compound  case  method  remark  D_0 [eV]
gas-phase dissociation 1,3-C4H6 → C2H3 + C2H3  parent molecule: 1,3-butadiene  r2SCAN-D4//ωB97X-D3(BJ)  not checked against measurements  4.62
gas-phase dissociation GeH(vinyl) → Ge(vinyl) + H  -  r2SCAN-D4//ωB97X-D3(BJ)  not checked against measurements  2.85
gas-phase MoI2 fragmenting into MoI and atomic iodine  -  B2GP-PLYP-D3(BJ)//ωB97X-D3(BJ)  not checked against measurements  2.67
gas-phase dissociation TiCpH3 → TiH3 + Cp  -  B2GP-PLYP-D3(BJ)//ωB97X-D3(BJ)  not checked against measurements  4.16
gas-phase dissociation Si(OMe)3(OCH2CF3) → Si(OMe)2(OCH2CF3) + OCH3  -  PBE0-D3(BJ)//ωB97X-D3(BJ)  not checked against measurements  5.04
gas-phase MoBr(CO)4 fragmenting into Mo(CO)4 and atomic bromine  -  PBE0-D3(BJ)//ωB97X-D3(BJ)  not checked against measurements  2.54
gas-phase dissociation IrCp(C4H6) → IrCp + 1,3-C4H6  ligand: butadiene  ωB97M-V//ωB97X-D3(BJ)  not checked against measurements  4.64
gas-phase IrCl(PF3)2 fragmenting into Ir(PF3)2 and atomic chlorine  -  ωB97M-V//ωB97X-D3(BJ)  not checked against measurements  4.43
reaction BF(OH)(g) → BF(g) + OH(g)  -  ωB97M-V//ωB97X-D3(BJ)  not checked against measurements  3.91
reaction Ir(SiH3)(CO)2(g) → Ir(CO)2(g) + SiH3(g)  -  ωB97M-V//ωB97X-D3(BJ)  not checked against measurements; includes a large, rough spin-orbit shift  2.70
the gas-phase dissociation InCl2(NSi2H6) → InCl(NSi2H6) + Cl  -  PBE0-D3(BJ)//ωB97X-D3(BJ)  not checked against measurements  3.73
gas-phase dissociation AlMe(tBu) → Al(tBu) + CH3  -  B2GP-PLYP-D3(BJ)//ωB97X-D3(BJ)  not checked against measurements  1.87
gas-phase dissociation Zn(OH)(iPr-amd) → Zn(OH) + iPr-amd  iPr-amd: N,N'-diisopropylacetamidinato  r2SCAN-D4//ωB97X-D3(BJ)  not checked against measurements  3.53
gas-phase dissociation InMe2(CH2tBu) → InMe2 + CH2tBu  -  B2GP-PLYP-D3(BJ)//ωB97X-D3(BJ)  not checked against measurements  2.59
the gas-phase dissociation GaH2Cl → GaH2 + Cl  -  PBE0-D3(BJ)//ωB97X-D3(BJ)  not checked against measurements  4.51
gas-phase dissociation ZnCl(iPr-amd) → ZnCl + iPr-amd  iPr-amd: N,N'-diisopropylacetamidinato  ωB97M-V//ωB97X-D3(BJ)  not checked against measurements  3.80
gas-phase dissociation Si(vinyl)Cl → SiCl + C2H3  -  CCSD(T)//ωB97X-D3(BJ)  not checked against measurements  3.58
the gas-phase dissociation C2H6 → C2H5 + H  parent molecule: ethane  r2SCAN-D4//ωB97X-D3(BJ)  not checked against measurements  4.04
gas-phase dissociation Ir(NMe2)3 → Ir(NMe2)2 + NMe2  -  r2SCAN-D4//ωB97X-D3(BJ)  not checked against measurements  2.90
gas-phase dissociation In(OMe)3 → In(OMe)2 + OCH3  -  PBE0-D3(BJ)//ωB97X-D3(BJ)  not checked against measurements  2.56
reaction SiF2(OH)2(g) → SiF2(OH)(g) + OH(g)  -  r2SCAN-D4//ωB97X-D3(BJ)  not checked against measurements  5.67
gas-phase CrI2 fragmenting into CrI and atomic iodine  -  CCSD(T)//ωB97X-D3(BJ)  not checked against measurements  2.50
gas-phase dissociation nBuSH → CH3CH2CH2CHSH + H  parent molecule: 1-butanethiol  PBE0-D3(BJ)//ωB97X-D3(BJ)  not checked against measurements  3.79
the gas-phase dissociation AlMeI2 → AlMeI + I  -  CCSD(T)//ωB97X-D3(BJ)  not checked against measurements  3.51
gas-phase dissociation Ir(hfac)(C2H4)2 → Ir(hfac)(C2H4) + C2H4  hfac: hexafluoroacetylacetonato  B2GP-PLYP-D3(BJ)//ωB97X-D3(BJ)  not checked against measurements  2.58
reaction GeH3(NCO)(g) → GeH3(g) + NCO(g)  -  r2SCAN-D4//ωB97X-D3(BJ)  not checked against measurements  3.99
gas-phase dissociation Ru(EtCp)Et(CO) → RuEt(CO) + EtCp  -  r2SCAN-D4//ωB97X-D3(BJ)  not checked against measurements  3.96
gas-phase dissociation WCp(CO) → W(CO) + Cp  -  r2SCAN-D4//ωB97X-D3(BJ)  not checked against measurements; a ground state's spin is unsure  4.41
gas-phase TaFCl3 fragmenting into TaCl3 and atomic fluorine  -  CCSD(T)//ωB97X-D3(BJ)  not checked against measurements; a ground state's spin is unsure  5.80
gas-phase dissociation IrCp(CO)(py) → IrCp(CO) + pyridine  py: pyridine  ωB97M-V//ωB97X-D3(BJ)  not checked against measurements; a ground state's spin is unsure  1.79
gas-phase BFBr fragmenting into BBr and atomic fluorine  -  B2GP-PLYP-D3(BJ)//ωB97X-D3(BJ)  not checked against measurements  5.57
gas-phase NbCl5(AsH3) fragmenting into NbCl4(AsH3) and atomic chlorine  -  ωB97M-V//ωB97X-D3(BJ)  not checked against measurements  2.76